| formula | space group | functional | remark | E_f [eV per atom] | observed |
|---|---|---|---|---|---|
| intermetallic CoNi2Au3Sn6 | C2/m, #12 | HSE06 | doubtful: it includes the strain energy of another functional's geometry | -0.15 | - |
| ZrTiSn | I4/mmm | PET-OMat-S (machine-learned potential) | - | -0.45 | - |
| Y12SiGeTe6Se4 | C2/m | PBEsol | - | -1.54 | - |
| anticotunnite dimagnesium silicide | - | HSE06 | doubtful: it includes the strain energy of another functional's geometry | -0.11 | Mg2Si (cubic, Fm-3m): formation enthalpy -63.59 kJ/mol |